According to PBEsol, Br substituting for Se (site 1 of 2) in a sheet of ordered GeS<sub>0.25</sub>Se<sub>0.5</sub>Te<sub>0.25</sub> (1 out of 8) (remark: doubtful) has a vacuum work function of 4.17 eV.
According to r²SCAN, ZrSrSbAsO8 [Cm] (remark: doubtful: two programs disagree under PBEsol) has a calculated energy band gap of 3.49 eV.
At the MS-PBEl level, Ba substituting for Sr in Sr2CaO3 [P-3m1] (1 in 8) shows a calculated maximum gap around the Fermi energy of 3.517 eV and a calculated ε(lowest unoccupied) − ε(highest occupied) of 3.517 eV.
At the r²SCAN level, Zr<sub>8</sub>In<sub>2</sub>C<sub>3</sub>N<sub>3</sub> [P-3m1] shows a near-Fermi-level density of states (DOS, window half-width ≈ 0.4 eV) of 0.253 states/eV per atom.
At the HSEsol level, ordered Mg<sub>0.5</sub>Zn<sub>0.5</sub>Sc(110) [P4mm] (film thickness 6.6 Å) shows a near-Fermi-level density of states (DOS, window half-width ≈ 0.2 eV) of 0.655 states/eV per atom.
According to PBEsol, B substituting for C (site 1 of 3) in Ti<sub>3</sub>MoC<sub>3</sub>N [R3m] (1 out of 12) has an energy of substitution of 0.13 eV.
At the HSE03 level, WPt<sub>5</sub>Zn<sub>4</sub>(101) [P4/mmm] (film thickness 5.5 Å) shows a near-Fermi-level density of states (DOS, window half-width ≈ 0.2 eV) of 0.352 states/eV per atom.
At the HSE06 level, the neutral Ni vacancy in TaNbNi [Fmmm] (36 atoms per supercell, pure elements as reference) (remark: doubtful: it includes the strain energy of another functional's geometry) shows a formation energy E<sub>f</sub> of 2.65 eV.